Calculated properties

1. MoNb2Ta2P5 in P-6m2, Hf_Ta center, 1/6 substitution: r2SCAN ΔE_sub -0.47 eV
2. rutile-type IrO2, Ru_Ir center, 1/8 substitution: OFR2 (remark: doubtful: it includes the strain energy of another functional's geometry) ΔE_sub -0.98 eV
3. Sn3Br2I4 in P-3m1, Sb substituting for Sn (next to 3 Br and 3 I), 1 in 12: LDA (remark: doubtful: it includes the strain energy of another functional's geometry) ΔE_sub 1.73 eV
4. monoclinic CoPb2TeO6 in C2/m, Ga_Co center, 1/4 substitution: HSE06 (remark: doubtful: it includes the strain energy of another functional's geometry) ΔE_sub 1.13 eV
5. ScLiNa2Cl6 in R3, Cd_Na center (site 2 of 2), 1/6 substitution: vdW-DF-cx (remark: doubtful: it includes the strain energy of another functional's geometry) ΔE_sub 3.35 eV
6. CuCa4 in P-1, Ag_Cu center, 1/6 substitution: HSE06 ΔE_sub -0.43 eV
7. Cu3AsSe4 in I-42m, Pd_As center, 1/4 substitution: HSE06 (remark: doubtful: it includes the strain energy of another functional's geometry) ΔE_sub 0.90 eV
8. IrSn in P-3m1, Lu substituting for Sn, 1 in 18: optB88-vdW (remark: doubtful: it includes the strain energy of another functional's geometry) ΔE_sub -1.45 eV
9. Zn5CdSe6 in C222, Fe_Zn center (site 1 of 3), 1/10 substitution: LDA (remark: doubtful: it includes the strain energy of another functional's geometry) ΔE_sub 1.97 eV
10. SnHfO4 in Pmmm, La_Hf center (site 2 of 2), 1/4 substitution: r2SCAN+rVV10 ΔE_sub 4.75 eV
11. CuPt2S4 in P-1, Te_S center (next to 2 Cu and 2 Pt), 1/24 substitution: PBEsol (remark: doubtful: it relaxed to a cell whose proportions differ from the given one's by over 8%) ΔE_sub 0.59 eV
12. Zn7S4Te3 in R3m, Se substituting for Te (site 1 of 3), 1 in 9: r2SCAN+rVV10 (remark: doubtful: it includes the strain energy of another functional's geometry) ΔE_sub -0.87 eV
13. BiYNa2Te4 in P2/m, Sn_Bi center, 1/4 substitution: MS0 (remark: doubtful: it includes the strain energy of another functional's geometry) ΔE_sub 0.40 eV
14. Sn4Ni3IrSr2 in P-4m2, Co_Ni center (4-fold site), 1/12 substitution: r2SCAN ΔE_sub 0.64 eV
15. MoW4Ge5Si5 in P1, As_Ge center (next to 2 Ge, 3 Si and 5 W), 1/10 substitution: HSE06 (remark: doubtful: it includes the strain energy of another functional's geometry) ΔE_sub 0.43 eV
16. CuAgYLa in P4mm, Cd_Cu center, 1/8 substitution: r2SCAN ΔE_sub -0.26 eV
17. HfTiCN in Pmm2, Bi_Ti center (next to 2 C and 4 N), 1/8 substitution: rev-vdW-DF2 (remark: doubtful: it includes the strain energy of another functional's geometry) ΔE_sub 7.93 eV
18. AgPdBaSb2 in Cmme, Ge_Sb center (4-fold site), 1/12 substitution: PBEsol ΔE_sub 0.32 eV
19. ZnHgSeTe in P-4m2, Au_Zn center (next to 4 Se), 1/8 substitution: r2SCAN ΔE_sub 2.13 eV
20. CoIrSrSi2 in I-4m2, Rh_Co center, 1/5 substitution: MS1 (remark: doubtful: it includes the strain energy of another functional's geometry) ΔE_sub -1.18 eV
21. Ga2Al3N5 in Imm2, Cd substituting for Al (site 2 of 2), 1 in 15: PBEsol ΔE_sub 5.79 eV
22. Ga2NiBa in Cmcm, Cu_Ni center, 1/8 substitution: r2SCAN+rVV10 (remark: doubtful: it includes the strain energy of another functional's geometry) ΔE_sub 0.26 eV
23. SnTi2N in P63/mmc, As_Sn center, 1/8 substitution: PET-OMAD-S (machine-learned potential) ΔE_sub -0.20 eV
24. Cd8Se3Te5 in Cm, Zn_Cd center (site 5 of 5), 1/16 substitution: PBEsol ΔE_sub -0.04 eV